Simulation summary

diamond cubic Si (#227), C–N defect pair (C<sub>Si</sub>–N<sub>i</sub>), charge 0, spin 1/2, about C1 symmetry, nucleus: Si with 4 Si at 2.32 to 2.41 Å, 2.37 Å from the atom with the most spin / DD-PBE0 on HSE06 geometries (remark: the isotropic part lacks core polarization) / A<sub>iso</sub>(²⁹Si): -43.1 MHz / axial component b of the ²⁹Si hyperfine tensor (A∥ = a + 2b): -3.29 MHz